First-principles data

According to r2SCAN meta-GGA, CaMg3Ge2 (No. 12) has a 4s orbital population per Ge atom (occupied states) of 1.7, an occupied Ge 4s band center relative to the Fermi level of -8.67 eV, a 4p orbital population per Ge atom (occupied states) of 4.2 and an occupied Ge 4p band center relative to the Fermi level of -2.62 eV. At the r2SCAN meta-GGA level, Y2FePt9 (No. 123) shows a 4d orbital population per Y atom (occupied states) of 2.2, an occupied Y 4d band center relative to the Fermi level of -3.41 eV, a 3d orbital population per Fe atom (occupied states) of 6.3, an occupied Fe 3d band center relative to the Fermi level of -4.24 eV, a 5d orbital population per Pt atom (occupied states) of 9.0 and an occupied Pt 5d band center relative to the Fermi level of -3.22 eV. According to r2SCAN meta-GGA, MgHfZnGa (No. 47) has a 5d orbital population per Hf atom (occupied states) of 3.7, an occupied Hf 5d band center relative to the Fermi level of -2.05 eV, a 3d orbital population per Zn atom (occupied states) of 9.9, an occupied Zn 3d band center relative to the Fermi level of -7.46 eV, a 4s orbital population per Ga atom (occupied states) of 1.3 and an occupied Ga 4s band center relative to the Fermi level of -6.77 eV. According to r2SCAN meta-GGA, LaAuZn3 (No. 63) has a 3d orbital population per Zn atom (occupied states) of 10 and an occupied Zn 3d band center relative to the Fermi level of -7.32 eV. At the r2SCAN meta-GGA level, Ba8Al10O5(BO3)12 (No. 2) shows a 2p orbital population per O atom (occupied states) of 5.1 and a centre of gravity of the occupied O 2p states with respect to the top of the valence band of -2.68 eV. At the r2SCAN meta-GGA level, Ba3RhIn3 (No. 12) shows a 5p orbital population per In atom (occupied states) of 2.5 and an occupied In 5p band center relative to the Fermi level of -1.53 eV. At the r2SCAN meta-GGA level, Ca3Pd4Sn2P2 (P-3m1) shows a 4d orbital population per Pd atom (occupied states) of 9.5, an occupied Pd 4d band center relative to the Fermi level of -3.04 eV, a 5s orbital population per Sn atom (occupied states) of 1.5, an occupied Sn 5s band center relative to the Fermi level of -7.35 eV, a 5p orbital population per Sn atom (occupied states) of 2.7 and an occupied Sn 5p band center relative to the Fermi level of -3.12 eV. According to r2SCAN meta-GGA, La4PtO7 (No. 12) has a 5d orbital population per La atom (occupied states) of 1.2, a centre of gravity of the occupied La 5d states with respect to the top of the valence band of -3.05 eV, a 4f orbital population per La atom (occupied states) of 0.2, a centre of gravity of the occupied La 4f states with respect to the top of the valence band of -2.17 eV, a 5d orbital population per Pt atom (occupied states) of 8.2 and a centre of gravity of the occupied Pt 5d states with respect to the top of the valence band of -2.81 eV. At the r2SCAN meta-GGA level, CsNa2Cl3·2H2O (No. 15) shows a 3p orbital population per Cl atom (occupied states) of 5.7 and a centre of gravity of the occupied Cl 3p states with respect to the top of the valence band of -0.64 eV. According to r2SCAN+rVV10, C3H10Cl2N2Pd (Pbcm) has a 2p orbital population per N atom (occupied states) of 3.9, a centre of gravity of the occupied N 2p states with respect to the top of the valence band of -6.59 eV, a 1s orbital population per H atom (occupied states) of 0.6, a centre of gravity of the occupied H 1s states with respect to the top of the valence band of -6.08 eV, a 4d orbital population per Pd atom (occupied states) of 8.8 and a centre of gravity of the occupied Pd 4d states with respect to the top of the valence band of -2.02 eV. At the r2SCAN+U level, Ni2Fe3Sn(PO4)6 (No. 146) shows a 5p orbital population per Sn atom (occupied states) of 0.9, an occupied Sn 5p band center relative to the Fermi level of -6.02 eV, a 3p orbital population per P atom (occupied states) of 1.0, an occupied P 3p band center relative to the Fermi level of -5.18 eV, a 2p orbital population per O atom (occupied states) of 5.1 and an occupied O 2p band center relative to the Fermi level of -2.99 eV. According to r2SCAN+rVV10, BaLa4Se5 (No. 12) has a 5p orbital population per Ba atom (occupied states) of 6.0, an occupied Ba 5p band center relative to the Fermi level of -14.14 eV, a 5d orbital population per La atom (occupied states) of 2.1, a 4f orbital population per La atom (occupied states) of 0.2, an occupied La 4f band center relative to the Fermi level of -2.39 eV and a 4p orbital population per Se atom (occupied states) of 4.6.